Computed values

| formula | space group | method | result |
|---|---|---|---|
| NiPtTe₁₀ | C2/m | DFT (r2SCAN) | mean bond length at the Pt site for 6-fold coordination 2.720 Å; mean bond length at the Ni site for 6-fold coordination 2.632 Å |
| Zr₄IrPtNi₂Ge₈ | Cm | DFT (PBEsol) | mean bond length at the Pt site for 6-fold coordination 2.526 Å; mean bond length at the Ir site for 6-fold coordination 2.492 Å |
| TiPt₃Se₈ | P2/m | r2SCAN+D3(BJ) | mean bond length at the Pt site for 6-fold coordination 2.513 Å |